Calculations on the recoil ejection of Cl from the surface of hydroxylated monoclinic HfO2(-111), with 2.3 terminal OH and 2.3 bridging OH per nm², then modified (OH replaced by Cl: 0.8 per nm²) (outermost Cl atom with 3 Cl-Hf bonds to the surface, recoil along the outward surface normal, 1.31 nm² cell, 0 K) with PBEsol on r²SCAN geometries (remark: not checked against measurements) yield an energy to remove a neutral Cl atom to infinity without relaxation of 5.58 eV.
Calculations on the recoil ejection of SiF from the surface of H-terminated Si(100)-(2×1) (initially one H per dimer atom) with 6.8 H atoms per nm² replaced by F (SiF recoiling as a unit along the outward normal, bound to the surface by 3 Si–Si bonds, its Si initially 1.51 Å below the uppermost atom, 1.18 nm² supercell at 0 K) with HSE06 on r²SCAN geometries (remark: the same calculation in r2SCAN missed its lab check on differences between elements' cohesive energies) yield an E_removal (neutral SiF to infinite separation, unrelaxed) of 6.42 eV.
Calculations on the recoil ejection of Si from the surface of clean Si₀.₅Ge₀.₅(100) p(2x2) slab with tilted dimers (kick 25° from the outward normal at a random open azimuth to the Si atom, which has 3 Si-Ge bonds to the surface and lies 0.88 Å below the highest atom, 1.22 nm² cell at 0 K) with RPBE on r²SCAN geometries (remark: not checked against measurements) yield an energy to remove a neutral Si atom to infinity without relaxation of 5.18 eV.
Calculations on the recoil ejection of F from the surface of (100) surface of TiN, initially bare, with 22.4 fluorine atoms added per square nanometer (momentum imparted along the outward normal to the topmost atom, F, held to the surface by 1 F-Ti bond, 0.71 nm² surface cell at 0 K) with PBEsol on r²SCAN geometries (remark: not checked against measurements) yield an energy to remove a neutral F atom to infinity without relaxation of 5.49 eV.
Calculations on the recoil ejection of S from the surface of single-layer MoS₂ (kick 50° from the outward normal at a random open azimuth to the S atom, which has 3 S-Mo bonds to the surface and is outermost, 1.40 nm² cell at 0 K) with r²SCAN+rVV10 on r²SCAN geometries (remark: not checked against measurements) yield an energy to remove a neutral S atom to infinity without relaxation of 6.25 eV.
With RPBE on r²SCAN geometries, we obtain for the recoil ejection of O from the surface of rearranged form of amorphous SiO2 with F (primary knock-on atom O, 0.80 Å deeper than the outermost atom, 2 O–Si bonds to the slab, directed along the normal toward vacuum, 1.45 nm² cell, 0 K) (remark: not checked against measurements; a learned potential made the glass) an energy to remove a neutral O atom to infinity without relaxation of 8.69 eV.
Calculations on the recoil ejection of N from the surface of (101̄0) face of AlN with no adsorbed species (primary knock-on atom N, 0.84 Å deeper than the outermost atom, 4 N–Al bonds to the slab, directed along the normal toward vacuum, 0.93 nm² cell, 0 K) with PBEsol on r²SCAN geometries (remark: not checked against measurements) yield an energy to remove a neutral N atom to infinity without relaxation of 10.34 eV.
With PBEsol on r²SCAN geometries, we obtain for the recoil ejection of O from the surface of fluorinated α-Al2O3(0001), with 15.3 bridging F per nm² (primary knock-on atom O, 2.07 Å deeper than the outermost atom, 4 O–Al bonds to the slab, directed along the normal toward vacuum, 1.37 nm² cell, 0 K) (remark: not checked against measurements) an energy to remove a neutral O atom to infinity without relaxation of 10.42 eV.
Calculations on the recoil ejection of N from the surface of rearranged form of bare β-Si3N4(0001) (kick 25° from the outward normal at a random open azimuth to the N atom, which has 2 N-Si bonds to the surface and is outermost, 1.50 nm² cell at 0 K) with PBEsol on r²SCAN geometries (remark: not checked against measurements) yield an energy to remove a neutral N atom to infinity without relaxation of 8.00 eV.
Calculations on the recoil ejection of Cl from the surface of Cl/Al(111) at a coverage of 4.8 atoms/nm² (momentum imparted along the outward normal to the topmost atom, Cl, held to the surface by 1 Cl-Al bond, 0.83 nm² surface cell at 0 K) with r2SCAN (remark: this method missed its lab check on differences between elements' cohesive energies) yield an energy to remove a neutral Cl atom to infinity without relaxation of 5.06 eV.
With RPBE on r²SCAN geometries, we obtain for the recoil ejection of O from the surface of bare anatase TiO2(101) (primary knock-on atom O, 0.64 Å deeper than the outermost atom, 3 O–Ti bonds to the slab, directed along the normal toward vacuum, 1.16 nm² cell, 0 K) (remark: not checked against measurements) an energy to remove a neutral O atom to infinity without relaxation of 8.13 eV.